Calculated properties

Q: What does PET-OMat-S (machine-learned potential) give for BaHgP (P63/mmc) (remark: doubtful: it relaxed to a cell whose proportions differ from the given one's by over 8%)?
A: The lowest ω_opt(Γ) (< 0 if imaginary) is 39.14 cm⁻¹.